| compound | symmetry | case | method | remark | result |
|---|---|---|---|---|---|
| amorphous Ga-Zn-O with Ga:Zn = 1:1 | - | O atom (bonded to 2 Ga and 1 Zn; 2.11 Å from the defect) at an O vacancy (charge +2; the missing O was bonded to 1 Ga and 3 Zn; nearest metals Ga at 2.1 Å, Zn at 2.7 Å, Zn at 2.8 Å, Zn at 2.9 Å and Ga at 3.2 Å) | DFT (r2SCAN) | such values missed their lab check; a learned potential made the glass; includes a lasting rearrangement of the glass | quadrupole coupling C_Q of ¹⁷O 4.63 MHz; field-gradient asymmetry η 0.88 |
| vacant O site with SH introduced, near the interface of amorphous SiO2 on amorphous InGaZnO4 | - | a-InGaZnO4 side of interface 1, d = 0.8 Å | hybrid DFT (HSE06) | one site in one model; the passivant doesn't stay bonded at the defect | net spin moment (charge state +2) 1 μB; largest Hirshfeld spin of one atom, on S (charge state +2) 0.57 μB |
| 4H-SiC | P63mc | interstitial Zn, 4H polytype, neutral, 1e20 defects/cm³, 300 K, relaxation-time approximation | PBEsol (partly with r2SCAN force constants) + T-matrix and Boltzmann transport | the same calculation in r2SCAN missed its lab check; from a small supercell, whose images affect the defect strongly | phonon frequency (below which 50% of the heat is carried) 2.6 THz; phonon mean free path (below which 50% of the heat is carried) 620 nm |
| VN | P-6m2 | vacancy-mediated migration of Os, substitutional on the V site, paired with a V vacancy, chemical potentials limited by the elemental phases or spontaneous vacancy formation, competing compounds neglected | RPBE on r2SCAN geometries | the same calculation in r2SCAN missed its lab check; diffusion in real samples may be far faster | activation energy of diffusion with equilibrium vacancies (V-rich) 6.27 eV; activation energy of diffusion with equilibrium vacancies (N-rich) 4.32 eV |